Computed values

We ran r2SCAN on CrAlGa₂S₆ in C2/c, No. 15 (remark: without LO-TO splitting) and found that its top optical phonon is 404 cm⁻¹.

When Ba2ZnGeO in P21/m is calculated with r2SCAN+rVV10 (remark: without LO-TO splitting), the top optical phonon is 393 cm⁻¹.

When WMoS4 in P-3m1 is calculated with r2SCAN+rVV10 (remark: without LO-TO splitting), the top optical phonon is 473 cm⁻¹.

When lithium chromate(V) in P2₁2₁2₁, No. 19 is calculated with r2SCAN+U (remark: without LO-TO splitting), the top optical phonon is 918 cm⁻¹.